Crystal & Space group & Method & Lowest optical phonon at the zone centre (negative if imaginary) [cm⁻¹] & Resistivity from phonons at 300 K (in the basal plane) [μΩ cm] & Resistivity from phonons at 300 K (along c) [μΩ cm] & Electron-phonon coupling constant λ & Electrons' mean free path at 300 K [nm] \\
\hline
Sc$_3$AsS$_2$ & P$\bar{3}$m1 & DFT-PBEsol & 137.7 & 25.22 & 29.08 & 0.462 & 5.203 \\